DFT results

MgAg₂Sb in I4/mmm, no. 139, Mössbauer signal from 121Sb nuclei by DFT-r2SCAN -> Sb isomer shift δ (vs. InSb) -1.11 mm/s, Sb Mössbauer quadrupole coupling constant e²qQ -12.81 mm/s, electric field gradient V_zz at Sb 29.2 ×10²¹ V/m², Sb-site field-gradient asymmetry parameter 0.00
Sr₄AuBi₂Sb₂ in C2/m, no. 12, Mössbauer signal from 121Sb nuclei by r2SCAN+rVV10 -> Sb isomer shift δ (vs. InSb) 1.00 mm/s, Sb Mössbauer quadrupole coupling constant e²qQ -8.98 mm/s, electric field gradient V_zz at Sb 20.5 ×10²¹ V/m², Sb-site field-gradient asymmetry parameter 0.10
Ni14AlSb in P4/mmm, 121Sb Mössbauer spectrum by DFT-r2SCAN -> Sb isomer shift δ (vs. InSb) 3.41 mm/s, Sb Mössbauer quadrupole coupling constant e²qQ -1.02 mm/s, electric field gradient V_zz at Sb 2.33 ×10²¹ V/m², Sb-site field-gradient asymmetry parameter 0.00
CrSb₂S₆ in C2/m, no. 12, Mössbauer signal from 121Sb nuclei by r2SCAN+rVV10 -> Sb isomer shift δ (vs. InSb) -1.00 mm/s, Sb Mössbauer quadrupole coupling constant e²qQ 1.26 mm/s, electric field gradient V_zz at Sb -2.87 ×10²¹ V/m², Sb-site field-gradient asymmetry parameter 0.79
Pd₂BiSb in P-6m2, no. 187, Mössbauer signal from 121Sb nuclei by DFT-r2SCAN -> Sb isomer shift δ (vs. InSb) -0.96 mm/s, Sb Mössbauer quadrupole coupling constant e²qQ -0.98 mm/s, electric field gradient V_zz at Sb 2.23 ×10²¹ V/m², Sb-site field-gradient asymmetry parameter 0.00
Rb₃PaSb₃Se₈ in R-3m, no. 166, Mössbauer signal from 121Sb nuclei by r2SCAN+rVV10 -> Sb isomer shift δ (vs. InSb) -8.33 mm/s, Sb Mössbauer quadrupole coupling constant e²qQ -1.40 mm/s, electric field gradient V_zz at Sb 3.19 ×10²¹ V/m², Sb-site field-gradient asymmetry parameter 0.09
Mn2SbAs in P-6m2, 121Sb Mössbauer spectrum by DFT-r2SCAN -> Sb isomer shift δ (vs. InSb) -0.14 mm/s, Sb Mössbauer quadrupole coupling constant e²qQ -0.43 mm/s, electric field gradient V_zz at Sb 0.97 ×10²¹ V/m², Sb-site field-gradient asymmetry parameter 0.00
Au₅Sb in P-62m, no. 189, Mössbauer signal from 121Sb nuclei by DFT-r2SCAN -> Sb isomer shift δ (vs. InSb) -3.84 mm/s, Sb Mössbauer quadrupole coupling constant e²qQ 2.24 mm/s, electric field gradient V_zz at Sb -5.11 ×10²¹ V/m², Sb-site field-gradient asymmetry parameter 0.00
Bi₂SbAs in R-3m, no. 166, Mössbauer signal from 121Sb nuclei by r2SCAN+rVV10 -> Sb isomer shift δ (vs. InSb) -1.38 mm/s, Sb Mössbauer quadrupole coupling constant e²qQ -0.88 mm/s, electric field gradient V_zz at Sb 2.02 ×10²¹ V/m², Sb-site field-gradient asymmetry parameter 0.00
Ba₂Pt₆SnSb in C2/m, no. 12, Mössbauer signal from 121Sb nuclei by DFT-r2SCAN -> Sb isomer shift δ (vs. InSb) 2.57 mm/s, Sb Mössbauer quadrupole coupling constant e²qQ -2.61 mm/s, electric field gradient V_zz at Sb 5.94 ×10²¹ V/m², Sb-site field-gradient asymmetry parameter 0.42
Pd₂RhSb in P4/mmm, no. 123, Mössbauer signal from 121Sb nuclei by DFT-r2SCAN -> Sb isomer shift δ (vs. InSb) 1.08 mm/s, Sb Mössbauer quadrupole coupling constant e²qQ -3.12 mm/s, electric field gradient V_zz at Sb 7.12 ×10²¹ V/m², Sb-site field-gradient asymmetry parameter 0.00
Ni₅Zn₂Sb in I4/mmm, no. 139, Mössbauer signal from 121Sb nuclei by DFT-r2SCAN -> Sb isomer shift δ (vs. InSb) 3.23 mm/s, Sb Mössbauer quadrupole coupling constant e²qQ -0.53 mm/s, electric field gradient V_zz at Sb 1.21 ×10²¹ V/m², Sb-site field-gradient asymmetry parameter 0.00